Simulation summary

Compound & Space group & Case & Theory & Donor level below the CBM [eV] & Distance of the deepest charge transition level from the closer band edge [eV] \\
\hline
HfO2 & Pca21 & interstitial K & r2SCAN, against HSE06's band edges & 1.48 & 1.48 \\